Simulation summary

compound, space group, method, result
C17H16N2S3, P-1, HSE06 hybrid DFT, computed least direct gap 3.75 eV; computed band gap with spin-orbit coupling 3.75 eV
KCeNiS3, Cmcm, r2SCAN meta-GGA, computed least direct gap 0.27 eV
Sr5PbO6, C2/m, HSE06 hybrid DFT, computed least direct gap 4.22 eV; computed band gap with spin-orbit coupling 3.77 eV; computed least direct gap with spin-orbit coupling 3.77 eV
Pb3Bi2S6, C2/m, HSE06 hybrid DFT, computed least direct gap 1.01 eV; computed band gap with spin-orbit coupling 0.47 eV; computed least direct gap with spin-orbit coupling 0.47 eV